gaseous Hhfac, name: hexafluoroacetylacetone (enol) | binary-encounter-Bethe (BEB) theory on G0W0 levels//ωB97X-D3(BJ) (remark: not checked against measurements) | rate coefficient for ionization by electron impact (Maxwell–Boltzmann distribution, k_BT_e = 2 eV) 1.1e-16 m³/s | rate coefficient for ionization by electron impact (Maxwell–Boltzmann distribution, k_BT_e = 3 eV) 1.2e-15 m³/s | rate coefficient for ionization by electron impact (Maxwell–Boltzmann distribution, k_BT_e = 5 eV) 1.1e-14 m³/s | rate coefficient for ionization by electron impact (Maxwell–Boltzmann distribution, k_BT_e = 10 eV) 7.9e-14 m³/s
the reaction CoCp(CO)2* → CoCp(CO)* + CO* on Co/Si-terminated CoSi(100) precovered with 2.6 N(CH3)2 per nm², 1.56 nm² cell | harmonic transition-state theory on optB88-vdW//rev-vdW-DF2 (remark: the same calculation in rev-vdW-DF2 missed its lab check on clean surfaces' barriers; an adsorbed state may be short-lived; no saddle, as the path falls straight to the products; may be too fast, as any rise to the separated fragments isn't counted) | lg(k_fwd/s⁻¹) at 200 °C 10.8 | lg(k_fwd/s⁻¹) at 300 °C 11.2 | lg(k_fwd/s⁻¹) at 400 °C 11.6
additional Ar atom in a-Ta36Si14N50, in one cell, at the most stable site, with nearby atoms N 2.59, N 2.64, N 2.68, N 2.70, Ta 2.85, Si 2.87, N 2.88, N 2.90, Ta 2.93, N 2.95, Si 2.97, Ta 3.12, Ta 3.16, Ta 3.41 Å away, without zero-point energy | RPBE on rescaled r2SCAN geometries (remark: not checked against measurements; the glass itself settled at a site, which makes this unsure; a learned potential made the glass) | lowest solution energy per atom vs. Ar gas 3.45 eV
normal spinel MgAl2O4, point defect Bi_Mg | r2SCAN with HSE06 band edges (remark: spin-orbit coupling matters here, and is left out; the host's gap may be too narrow) | transition level ε(+/2+) measured from the VBM 1.66 eV | transition level ε(+/2+) measured down from the CBM 5.53 eV | transition level ε(0/+) measured from the VBM 5.89 eV | transition level ε(0/+) measured down from the CBM 1.29 eV | transition level ε(−/0) measured from the VBM 6.63 eV | transition level ε(−/0) measured down from the CBM 0.55 eV
an O vacancy in amorphous In-Ga-Zn oxide (In:Ga:Zn = 2:3:1), mean over 3 sites with 2 In + 2 Ga around the O site, Fermi level at the conduction band minimum, against ½O2 | HSE06 (remark: a learned potential made the glass; not checked against measurements) | E_f (q = +2) 3.68 eV
AlN, (Si_Al + V_N) complex, charge -1, spin 1/2, about Cs symmetry, nucleus: N with 1 Si at 1.87 Å and 3 Al at 1.90 to 1.93 Å, 4.13 Å from the atom with the most spin, mean of 2 alike | HSE06 | smallest-magnitude principal value of the ¹⁴N hyperfine tensor 7.94 MHz | nitrogen-14 hyperfine interaction tensor eigenvalue with the middle absolute value 7.99 MHz | largest-magnitude principal value of the ¹⁴N hyperfine tensor 10.3 MHz | core polarisation term of the ¹⁴N isotropic HFCC -0.56 MHz
CaF2 (Fm-3m), Na on Ca's site next to Na on Ca's site, in its lowest form at each charge | HSE06 (remark: the spin is unsure; not checked against measurements) | Ω_rel for q = +1 with EF at the valence-band maximum 8.6 Å³ | relaxation volume at charge +1, Fermi level at the bottom of the conduction band 20.8 Å³
vapor-phase protolysis InCp + CH3OH → In(CH3O) + C5H6 | PW6B95-D3(BJ)//ωB97X-D3(BJ) | reaction enthalpy ΔHr (298 K) 77.2 kJ/mol